Calculated properties

Calculations on MnGaGe (P4/nmm) (-3.6% biaxial strain in the (100) plane) with HSE06 (remark: doubtful) yield a cell volume per atom of 16.4 Å3/atom.
Calculations on CaCuSi3 (I4mm) with r2SCAN+SOC yield a cell volume per atom of 16.8 Å3/atom.
Calculations on Sc3C2 (P-3m1) (under 5 GPa pressure) with r2SCAN+rVV10 yield a cell volume per atom of 15.5 Å3/atom.
Calculations on Ba2Cd2P2O (I4/mmm) with r2SCAN yield a cell volume per atom of 24.6 Å3/atom.
Calculations on ordered AlP0.5As0.5 (P3m1) (-2.4% equibiaxial strain in (0001)) with PET-OMAD-S (machine-learned potential) yield a cell volume per atom of 20.9 Å3/atom.
With PBEsol, we obtain for ordered Cd0.75Zn0.25S (P-43m) a cell volume per atom of 23.2 Å3/atom.
Calculations on Ti2PdCoZn2In2 (P-4m2) with PET-OMat-S (machine-learned potential) yield a cell volume per atom of 16.0 Å3/atom.
With PBEsol, we obtain for BaYAgSTeSe (Cmc21) a cell volume per atom of 26.4 Å3/atom.
Calculations on Ba2SrNP (P4/mmm) with optPBE-vdW yield a cell volume per atom of 29.8 Å3/atom.
Calculations on BaZrV2O8 (P-3m1) with r2SCAN yield a cell volume per atom of 16.7 Å3/atom.
With PET-OMat-S (machine-learned potential), we obtain for PdInSn (F-43m) a cell volume per atom of 23.0 Å3/atom.
With r2SCAN+rVV10, we obtain for TaNb2TiC4 (P3m1) a cell volume per atom of 12.6 Å3/atom.